First-principles data

At the r2SCAN meta-GGA level, CoIrNi4Cu2 (space group I4/mmm) shows a density of states within about 0.4 eV of the Fermi energy of 0.813 states/eV per atom, a spin polarization near EF of -45.04 %, an ω_max(Γ) of the simulation cell of 278.3 cm^-1, a max. atomic spin moment ms of 2.059 Bohr magnetons and an excess enthalpy over a mechanical mixture of P4/mmm CoNi2Cu and P4/mmm IrNi2Cu of -24.66 meV/atom. At the GGA-PBEsol level, Ba4Cu2AsP (space group P2/m) shows a formation energy of -0.4 eV atom⁻¹. At the HSEsol+SOC level, Tl3Ga3S3Te2Se (space group P31m) (remark: doubtful: so small a gap may close between the k-points) shows a computed band gap Eg of 0.0 eV. At the vdW-DF3-opt1 level, LiScIrAs (space group F-43m) shows a formation energy of -0.8 eV atom⁻¹. According to r2SCAN meta-GGA, Li6BiSb (space group P4/mmm) has an excess enthalpy over a mechanical mixture of Fm-3m Li3Sb and Fm-3m Li3Bi of 0.981 meV/atom. At the DFT-LDA level, Cs3Rb2CuSb2 (space group R-3m) (remark: doubtful: it includes the strain energy of another functional's geometry) shows a formation energy of -0.4 eV atom⁻¹. According to r2SCAN meta-GGA, Li2PtS2 (space group Cmc2_1) has a formation energy of -1.0 eV atom⁻¹. According to HISS+SOC, Nb6PtGa (space group Pm-3) has a computed band gap Eg of 0.0 eV. At the MS-PBEl level, dicobalt nitride (space group Pnnm) shows a density of states within about 0.2 eV of the Fermi energy of 0.750 states/eV per atom. According to GGA-PBEsol, ScPtNi2 (space group P4/mmm) (at 10 GPa) has a density of states within about 0.2 eV of the Fermi energy of 0.936 states/eV per atom, an avg. Fermi velocity vF of 2.530 10⁵ m/s, a spin polarization near EF of -19.32 % and a max. atomic spin moment ms of 0.137 Bohr magnetons. At the r2SCAN meta-GGA level, SrMgAgSn2 (space group I-4m2) (uniaxial [001] strain of +3%) shows a density of states within about 0.2 eV of the Fermi energy of 0.215 states/eV per atom, an E_strain of 6.015 meV/atom and an axial stress under uniaxial loading (tensile positive) of 2.356 GPa. At the PET-MAD-S 1.6 (machine-learned potential) level, Rb4PdPtH4 (space group Cmmm) (remark: without LO-TO splitting) shows a maximum zone-center phonon frequency (no LO-TO splitting) of 1940 cm^-1.